First-principles data

Y5Sn3 (P63/mcm, no. 193) by vdW-DF3-opt2 -> net magnetic moment μ 0.00 Bohr magnetons per atom